Simulation summary

ordered NiS0.5Se0.5 (P-4m2) by r²SCAN -> average volume per atom 17.0 Å³/atom
YBiO4 (yttrium bismuth oxide) (I4_1/amd) by r²SCAN -> CBM effective mass 0.29 m0
Li2AgF3 (lithium silver fluoride) (P-3m1), pressurized to 6 GPa by PBEsol -> median optical transition energy 7.993 eV
CaCoRuGe2 (calcium cobalt ruthenium germanide) (I-4m2), ε_[001] = +1.6%, uniaxial by PBEsol -> average DOS within approximately ±0.2 eV of the Fermi level 0.621 states/eV per atom, elastic strain energy 1.476 meV per atom, applied uniaxial stress (σ > 0 for tension) 1.810 GPa